- (100)-oriented Ti5Te surface in Cmmm, thickness t = 4.0 Å: HSE03 electron work function 3.83 eV
- (001)-oriented Mg2LaY2 surface in Cmcm, thickness t = 11.0 Å: PBEsol density of electronic states g(E) within roughly 0.2 eV on either side of the Fermi level 1.278 states/eV per atom
- MgLaAu4Zn2 in R-3m: r²SCAN density of electronic states g(E) within roughly 0.2 eV on either side of the Fermi level 0.404 states/eV per atom
- (010)-oriented Li2Ba2ZrS5 surface in C2/m, thickness t = 6.0 Å: optB88-vdW theoretical smallest direct gap 0.512 eV